Computed values

GdCo₂B₂(101) surface (I4/mmm), film 9.9 angstroms in thickness by PBEsol+U -> net magnetization 1.4 μB per atom
CoPt2O6, (10-10) film, about 13 Å thick (on the ordered crystal's own axes), with S for the outermost O by HSE03 -> net magnetization 0.4 μB per atom
manganese(II) hexafluorotitanate(001) surface (Fm-3m), film 7.9 angstroms in thickness by HISS -> net magnetization 0.6 μB per atom
Ni7Zn3 (C2/m), (110) surface, 10.3 Å film by optB88-vdW -> net magnetization 0.2 μB per atom
LaCoNiAs₂, (100) slab, approximately 8 Å thick by r2SCAN -> net magnetization 0.2 μB per atom
La₂Mn₄RhB₄ (Fmmm) by PBEsol -> net magnetization 0.5 μB per atom
MgCdCoAs₂O₈ (P1) by r2SCAN -> net magnetization 0.2 μB per atom
Fe4PdNi7 (P-1) by WC -> net magnetization 1.3 μB per atom
TiVO₄(110) surface (C222₁), film 9.2 angstroms in thickness by HSEsol -> net magnetization 0.2 μB per atom
Cs₄RhO₄ (I4/m) by PBEsol (remark: not the ground state) -> net magnetization 0.3 μB per atom
FrRhF₆(11-20) surface (R-3), film 4.0 angstroms in thickness by PBEsol -> net magnetization 0.2 μB per atom
Mn₆Fe₆Pt₂CoNi (I4mm) by TASK -> net magnetization 2.8 μB per atom